- Zn2TeS (space group Cm): DFT-r2SCAN net moment 0.00 μB/atom
- FeCo5Ga6 (space group Immm), (110) face: DFT-r2SCAN surface energy 1.66 J/m2
- Cu4(SO4)Se (space group P-1): r2SCAN+rVV10 density 5.67 g/cm³, energy above competing phases 49 meV/atom, cohesive energy 4.13 eV/atom, states at Fermi level 0.12 per eV per atom
- Cs2Se (space group Pnma): DFT-r2SCAN volume 44.8 Å³/atom
- SmRu2Al2B (space group P4/mmm): DFT-r2SCAN volume 16.1 Å³/atom
- Li7MgMn6Se7Br7 (space group P3): r2SCAN+U+rVV10 density 3.54 g/cm³, energy above competing phases 65 meV/atom
- La2VO5 (space group P21): r2SCAN+U energy of formation -3.38 eV/atom
- Fe2WO6 (space group P-31m): DFT-r2SCAN net moment 0.00 μB/atom
- FeVSiO5 (space group P4122): r2SCAN+U calculated least direct gap 1.16 eV
- half-Heusler GdPtSb: DFT-r2SCAN volume 24.3 Å³/atom
- Co4Rh5Pt (space group C2221): DFT-r2SCAN shear modulus 88 GPa, Young's modulus 236 GPa
- Sc2Fe3Co (space group R-3m): DFT-r2SCAN density 6.05 g/cm³, energy above competing phases -19 meV/atom, cohesive energy 4.71 eV/atom, states at Fermi level 0.32 per eV per atom
- CaMn8O16 (space group Pc): r2SCAN+U (remark: the magnetic order is undecided) largest atomic moment 3.27 μB, magnetisation 0.00 T, lead of parallel spins over the best other order -1 meV per magnetic atom
- BiRh3S6 (space group Pnma): r2SCAN+rVV10 volume 18.2 Å³/atom
- Ti2Nb3C (space group C2/m): DFT-r2SCAN energy of formation -0.31 eV/atom
- YMg3N3 (space group R-3m): DFT-r2SCAN density 3.68 g/cm³, energy above competing phases 48 meV/atom, cohesive energy 4.54 eV/atom
- LaSc3O6 (space group P21/c): DFT-r2SCAN volume 12.9 Å³/atom
- cattierite (CoS2): DFT-r2SCAN density 4.84 g/cm³, energy above competing phases -29 meV/atom, cohesive energy 4.01 eV/atom, states at Fermi level 0.32 per eV per atom; vs measured: density = 4.821 g/cm³ (cattierite)
- MgGa2TiO6 (space group P2/c): r2SCAN+rVV10 volume 10.4 Å³/atom
- ScMn7Co16Si8 (space group Fm-3m): DFT-r2SCAN density 7.49 g/cm³, energy above competing phases 13 meV/atom, cohesive energy 4.85 eV/atom, states at Fermi level 0.30 per eV per atom
- BBi (space group R-3m): r2SCAN+rVV10 net moment 0.00 μB/atom
- BeSi2O5 (space group Pnma): DFT-r2SCAN bulk modulus 204 GPa
- CaIn2 (space group P63/mmc): DFT-r2SCAN volume 27.0 Å³/atom
- Cu5InTe4 (space group P1): r2SCAN+rVV10 density 6.74 g/cm³, energy above competing phases 31 meV/atom, cohesive energy 3.47 eV/atom, states at Fermi level 0.03 per eV per atom
- ordered W1.5Mo1.5Co2BeC (space group F-43m): DFT-PBEsol net moment 0.19 μB/atom
- Rh3Sn (space group I4/mmm): DFT-r2SCAN shear modulus 98 GPa, Young's modulus 256 GPa
- B2As (space group C2/m): DFT-r2SCAN energy of formation -0.15 eV/atom
- Sr3Cu2Tc3O10 (space group P-1): r2SCAN+U volume 12.4 Å³/atom
- ZrSnSiO6 (space group Pna21): r2SCAN+rVV10 calculated band gap 3.93 eV
- InSe (space group C2/c): r2SCAN+rVV10 calculated least direct gap 0.64 eV; vs measured: InSe (hexagonal layered): smallest direct gap = 1.4 eV
- PdTe2 (space group Pa-3): DFT-r2SCAN density 8.11 g/cm³, energy above competing phases 43 meV/atom, cohesive energy 3.17 eV/atom, states at Fermi level 0.42 per eV per atom; vs measured: PdTe2 (Cd(OH)2 (C6) type, P-3m1): density = 8.33 g/cm³ (single crystal, pycnometry)
- Sr3WN4 (space group P2/c): the learned potential PET-MAD, at its own relaxed structure and not DFT's volume in a learned potential, at its own relaxed structure 17.65 Å³ per atom, formation energy in a learned potential, at its own relaxed structures -0.988 eV per atom, energy above rivals in a learned potential, at its own relaxed structures 203 meV per atom